{"compound": "ordered AlAs0.5Sb0.5", "space_group": "No. 156", "method": "DFT (LDA)", "remark": "without LO-TO splitting", "highest zone-center phonon frequency [cm⁻¹]": 360}
{"compound": "SrAl2S2Se2", "space_group": "No. 66", "method": "DFT-PBEsol", "volume [Å³ per atom]": 24}
{"compound": "ZnAl2SnSb4", "space_group": "I-42m", "method": "r2SCAN+SOC", "formation energy [eV per atom]": -0.2}
{"compound": "Mg3Cd3S4Se2", "space_group": "P4mm", "method": "DFT-PBEsol", "elastic constant C13 [GPa]": 45.48, "elastic constant C33 [GPa]": 138.9, "elastic constant C44 [GPa]": 38.64, "Poisson's ratio (Hill average)": 0.268, "longitudinal speed of sound in a polycrystal [km/s]": 5.170, "transverse speed of sound in a polycrystal [km/s]": 2.913}
{"compound": "Al2ZrO5", "space_group": "Cmcm", "system": "-0.5% biaxial strain in the (001) plane", "method": "DFT-PBEsol", "volume [Å³ per atom]": 11}
{"compound": "TaMo2", "space_group": "No. 63", "method": "SevenNet-0 (machine-learned potential)", "formation energy [eV per atom]": -0.2}
{"compound": "VWIrPt", "space_group": "Pmmm", "method": "DFT-r2SCAN", "formation energy [eV per atom]": -0.4}
{"compound": "La3CuSnSe7", "space_group": "No. 173", "system": "under biaxial strain of +2.4% in the (0001) plane", "method": "DFT-r2SCAN", "lowest optical phonon at the zone centre (negative if imaginary) [cm⁻¹]": 41.45, "mean electronic relative permittivity": 7.889, "long-wavelength refractive index (mean over directions)": 2.809}
{"compound": "SrVZnF6", "space_group": "P312", "method": "DFT-HSE06", "net magnetic moment [μB per atom]": 0.3}
{"compound": "RbGaH4", "space_group": "No. 216", "system": "+1% biaxial strain parallel to (111), zero out-of-plane strain", "method": "DFT-HSE06", "calculated smallest direct gap [eV]": 6.098}
{"compound": "NiAs-type MgSe", "method": "MACE-MPA-0+D3(BJ) (machine-learned potential)", "energy relative to the zinc blende structure [meV/atom]": -62.98}
{"compound": "tetragonal PdO", "space_group": "No. 131", "system": "+1% [001] uniaxial strain", "method": "LAK", "calculated band gap [eV]": 0.0, "experimental value": "unstrained PdO (P42/mmc): band gap = 1.0 eV"}
{"compound": "Y2Tl2TeS3", "space_group": "No. 8", "method": "DFT-PBEsol", "longitudinal speed of sound in a polycrystal [km/s]": 3.510, "transverse speed of sound in a polycrystal [km/s]": 1.994, "elastic Debye temperature [K]": 220.2}
{"compound": "Ca2CuAl3", "space_group": "No. 166", "method": "MACE-MPA-0 (machine-learned potential)", "formation energy [eV per atom]": -0.3}
{"compound": "Sc3AlB8", "space_group": "No. 191", "method": "DFT-r2SCAN", "volume [Å³ per atom]": 10}
{"compound": "kesterite Cu2ZnSnSe4", "system": "under biaxial strain of +0.5% in the (100) plane", "method": "DFT-PBEsol", "lowest optical phonon at the zone centre (negative if imaginary) [cm⁻¹]": 59.49}